First-principles data

the aqueous cleavage of the Ga-O bond of GaF2(H2O)-OGa(OH)2(H2O) (a cluster model of Ga2O3) by HF, 3 further explicit waters, etchant at 1 mol/L, a path on which the metal first binds the new group by r2SCAN-D4/SMD//B3LYP-D4 (remark: this method missed its lab check; the change with temperature is unreliable; the metal has fewer neighbors than in many solids, so may react far more easily than its film; the metal may hold too few waters; ωB97M-V's barriers on metals are below measured ones; forms with a further bridge, which can be much lower, were left out) => log10 of the pseudo-first-order Eyring rate constant per bond in s⁻¹ at 80 °C and 1 mol/L etchant 6.6
cleavage of the Hf-N bond by aqueous F⁻ in the HfF3-NHHf(OH)3 cluster model of an oxidized Hf nitride surface, 3 added explicit waters, c(etchant) = 1 mol/L, via initial addition of the new group to the metal by LC-ωPBE-D3(BJ)/SMD//B3LYP-D4 (remark: this method missed its lab check; the change with temperature is unreliable; the metal has fewer neighbors than in many solids, so may react far more easily than its film; the metal may hold too few waters; ωB97M-V's barriers on metals are below measured ones; forms with a further bridge, which can be much lower, were left out) => log10 of the pseudo-first-order Eyring rate constant per bond in s⁻¹ at 80 °C and 1 mol/L etchant -2.6
Si-Ge bond oxidation in SiGe (modeled as a SiF3-Ge(SiH3)3 cluster) by peracetic acid (PAA) in aqueous solution, 1 M etchant, +3 explicit H2O, multi-step oxidation by ωB97M-V/C-PCM//B3LYP-D4 (remark: this method missed its lab check; the change with temperature is unreliable; ωB97M-V's barriers for Ge and SiGe are far above those from measured etch rates) => log10 of the pseudo-first-order Eyring rate constant per bond in s⁻¹ at 80 °C and 1 mol/L etchant 1.7
the aqueous cleavage of the Ga-N bond of GaCl2(H2O)-NHGa(OH)2(H2O) (a cluster model of GaN) by HF with H3O⁺, 3 further explicit waters, etchant at 1 mol/L, its parts already together, a path on which the metal first binds the new group by ωB97M-V/C-PCM//B3LYP-D4 (remark: this method missed its lab check; the change with temperature is unreliable; the metal has fewer neighbors than in many solids, so may react far more easily than its film; the metal may hold too few waters; ωB97M-V's barriers on metals are below measured ones; forms with a further bridge, which can be much lower, were left out) => lg(k/s⁻¹) per bond from Eyring theory at 80 °C and c(preassociated etchant) = 1 mol/L 5.1
H3O⁺-mediated In–P bond hydrolysis in In(OH)2(H2O)–PH2 (InP cluster model) in aqueous solution, cluster-continuum, 1 added explicit waters, etchant at 1 M, hydrolysis path by ωB97M-V/C-PCM//B3LYP-D4 (remark: this method missed its lab check; the change with temperature is unreliable; the metal has fewer neighbors than in many solids, so may react far more easily than its film; the metal may hold too few waters; with so few waters the barrier may be far off; ωB97M-V's barriers on metals are below measured ones) => log10 of the pseudo-first-order Eyring rate constant per bond in s⁻¹ at 80 °C and 1 mol/L etchant -4.9, log10 of the pseudo-first-order Eyring rate constant per bond in s⁻¹ at 160 °C and 1 mol/L etchant -2.0
HCl-induced Nb–N bond rupture in the oxidized niobium nitride surface model NbO(OH)2-NHNbO(OH)2 under aqueous conditions, with 3 extra waters treated explicitly, 1 mol L⁻¹ preassembled etchant, metal first coordinates the incoming group by r2SCAN-D4/SMD//B3LYP-D4 (remark: this method missed its lab check; the change with temperature is unreliable; the metal has fewer neighbors than in many solids, so may react far more easily than its film; the metal may hold too few waters; ωB97M-V's barriers on metals are below measured ones; forms with a further bridge, which can be much lower, were left out) => lg(k/s⁻¹) per bond from Eyring theory at 80 °C and c(preassociated etchant) = 1 mol/L 8.1
the aqueous cleavage of the Ge-O bond of Ge(OH)3-OGe(OH)3 (a cluster model of GeO2) by water, 4 further explicit waters, in pure water, associative path by LC-ωPBE-D3(BJ)/SMD//B3LYP-D4 (remark: this method missed its lab check; the change with temperature is unreliable) => log10 of the pseudo-first-order Eyring rate constant per bond in s⁻¹ at 80 °C in pure water 2.3, log10 of the pseudo-first-order Eyring rate constant per bond in s⁻¹ at 160 °C in pure water 1.9
the aqueous oxidation of the Si-H bond of Si(SiH3)2(OH)-H (a cluster model of silicon) by H2SO5, 3 further explicit waters, etchant at 1 mol/L, its parts already together, multistep oxidation by PBE0-D3(BJ)/SMD//B3LYP-D4 (remark: this method missed its lab check; the change with temperature is unreliable) => lg(k/s⁻¹) per bond from Eyring theory at 80 °C and c(preassociated etchant) = 1 mol/L -4.0, lg(k/s⁻¹) per bond from Eyring theory at 130 °C and c(preassociated etchant) = 1 mol/L -3.0
aqueous cleavage of the Si-O bond of Si(OH)3-OGe(OH)3 (a cluster model of SiGe's oxide) by two HF, extra explicit H2O: 3, etchant: 1 mol/L, preassociated, mechanism: associative by r2SCAN-D4/SMD//B3LYP-D4 (remark: this method missed its lab check; the change with temperature is unreliable; a lower path may exist) => lg(k/s⁻¹) per bond from Eyring theory at 80 °C and c(preassociated etchant) = 1 mol/L 4.5
breaking of the Ti-O bond by aqueous F⁻ in titanium silicate modeled as the cluster TiF3-OSi(OH)3, 3 added explicit waters, c(etchant) = 1 mol/L, via initial addition of the new group to the metal by ωB97M-V/C-PCM//B3LYP-D4 (remark: this method missed its lab check; the change with temperature is unreliable; the metal has fewer neighbors than in many solids, so may react far more easily than its film; the metal may hold too few waters; ωB97M-V's barriers on metals are below measured ones; forms with a further bridge, which can be much lower, were left out) => log10 of the pseudo-first-order Eyring rate constant per bond in s⁻¹ at 80 °C and 1 mol/L etchant 6.4
aqueous-phase Si–O bond cleavage by H2O in a Si(CH3)(OH)2-OSiH3 cluster model of low-k organosilicate glass, associative pathway in pure water, 4 extra explicit H2O by r2SCAN-D4/SMD//B3LYP-D4 (remark: this method missed its lab check; the change with temperature is unreliable) => log10 of the pseudo-first-order Eyring rate constant per bond in s⁻¹ at 80 °C in pure water -1.8, log10 of the pseudo-first-order Eyring rate constant per bond in s⁻¹ at 160 °C in pure water -1.0
the aqueous oxidation of the Si-Si bond of Si(OH)-Si at a corner of a ten-atom cage cut from silicon and capped with H, as on a (111) face (a cluster model of silicon) by H2O2 with NH3, 3 further explicit waters, etchant at 1 mol/L, its parts already together, multistep oxidation by LC-ωPBE-D3(BJ)/SMD//B3LYP-D4 (remark: this method missed its lab check; the change with temperature is unreliable; rough, as its top isn't a saddle) => lg(k/s⁻¹) per bond from Eyring theory at 80 °C and c(preassociated etchant) = 1 mol/L -0.7
aqueous cleavage of the Si-C bond of SiF3-C≡CH (a cluster model of a low-k film, as made or after a plasma) by OH⁻, associative pathway, 3 additional explicit waters, etchant concentration 1 mol/L by LC-ωPBE-D3(BJ)/SMD//B3LYP-D4 (remark: this method missed its lab check; the change with temperature is unreliable) => log10 of the pseudo-first-order Eyring rate constant per bond in s⁻¹ at 80 °C and 1 mol/L etchant -1.5
the aqueous oxidation of the Si-Ge bond of Si(OH)2F-GeH3 (a cluster model of SiGe) by peracetic acid, 3 further explicit waters, etchant at 1 mol/L, multistep oxidation by r2SCAN-D4/SMD//B3LYP-D4 (remark: this method missed its lab check; the change with temperature is unreliable; ωB97M-V's barriers for Ge and SiGe are far above those from measured etch rates) => log10 of the pseudo-first-order Eyring rate constant per bond in s⁻¹ at 80 °C and 1 mol/L etchant 5.3
aqueous-phase Si–Cl bond breaking induced by the OH⁻ ion in Si(SiH3)3–Cl (model cluster for halogen-etched silicon), 1 M etchant, +3 explicit H2O, direct reaction, no adduct formed by PBE0-D3(BJ)/SMD//B3LYP-D4 (remark: this method missed its lab check; the change with temperature is unreliable) => log10 of the pseudo-first-order Eyring rate constant per bond in s⁻¹ at 80 °C and 1 mol/L etchant 5.6
H2PO4⁻ attack on cluster-modeled low-k organosilicate (Si(CH3)(OH)2-OSi(OH)3) in water with Si-O bond rupture, associative pathway, 3 additional explicit waters, etchant concentration 1 mol/L by ωB97M-V/C-PCM//B3LYP-D4 (remark: this method missed its lab check; the change with temperature is unreliable) => log10 of the pseudo-first-order Eyring rate constant per bond in s⁻¹ at 80 °C and 1 mol/L etchant -0.6, log10 of the pseudo-first-order Eyring rate constant per bond in s⁻¹ at 160 °C and 1 mol/L etchant 1.0